{"compound": "monoclinic NaBa2Ni3O6", "space_group": "C2/m, No. 12", "method": "DFT-HSE06", "calculated bandgap energy [eV]": 1.90}
{"compound": "tetragonal Zr2Rh4Pd2B", "space_group": "I4/mmm, No. 139", "method": "DFT-r2SCAN", "calculated bandgap energy [eV]": 0.00}
{"compound": "Sr2AgBiO6", "space_group": "P21/c", "method": "DFT-HSE06", "calculated bandgap energy [eV]": 2.43}
{"compound": "rhombohedral TlSrSeI", "space_group": "R3m, No. 160", "method": "DFT-HSE06", "calculated bandgap energy [eV]": 3.11}